First-principles data

Within harmonic transition-state theory on rev-vdW-DF2, the reaction CoCp(CO)2* → CoCp(CO)* + CO* on Co/Si-terminated CoSi(100) precovered with 20.5 Co per nm² (1.56 nm² surface supercell) (remark: this method missed its lab check on clean surfaces' barriers; no saddle was found on the path; may be too fast, as any rise to the separated fragments isn't counted) is found to have a log10 of the reaction probability per collision from the gas (300 °C) of 0.0. the reaction Ru(acac)2(CO)2* → Ru(CH3C(O)CHC(CH2)O)(acac)(CO)2* + H* on Ru(0001) precovered with 5.7 CO per nm² (1.59 nm² cell, acac: acetylacetonate) was studied in harmonic transition-state theory on optB88-vdW//rev-vdW-DF2 (remark: the same calculation in rev-vdW-DF2 missed its lab check on clean surfaces' barriers; any barrier to entering the layer is left out; may be too fast, as any rise to the separated fragments isn't counted), where its log10 of the reaction probability per collision from the gas (300 °C, if the layer doesn't block it) equals 0.0. CH$_{3}$CH$_{2}$OH* → CH$_{3}$CH$_{2}$O* + H* on Mo(110) already carrying 2.7 × 10¹⁴ CH$_{2}$CHCH$_{2}$/cm² (1.12 nm² surface supercell) was studied in harmonic transition-state theory on rev-vdW-DF2 (remark: this method missed its lab check on clean surfaces' barriers; any barrier to entering the layer is left out), where its log10 of the reaction probability per collision from the gas (300 °C, if the layer doesn't block it) equals 0.0. the reaction Ir(cod)(Cp)* → Ir(cyclo[CCHCHCHCH])(cod)* + H* on Ir(211) precovered with 1.6 (Cp) per nm² (1.82 nm² cell, cod: 1,5-cyclooctadiene) was studied in harmonic transition-state theory on optB88-vdW//rev-vdW-DF2 (remark: the same calculation in rev-vdW-DF2 missed its lab check on clean surfaces' barriers; the barrier may be far too high, as the path may not begin at the reactant's lowest pose; any barrier to entering the layer is left out; may be too fast, as any rise to the separated fragments isn't counted), where its log10 of the reaction probability per collision from the gas (300 °C, if the layer doesn't block it) equals 0.0.